Computed values

HSE run on Si_Ga substitutional defect near the SiO2/GaN interface, polar-face model, 3.3 Å into the GaN from interface 1, the Ga face, (0001), of GaN against SiO2 (remark: one site in one model; shallow levels aren't counted) finished: energetically favoured charge state with E_F at the top of the GaN valence band = 1 e, favored charge state under n-type-limit conditions, E_F = E_C of GaN = 0.00 e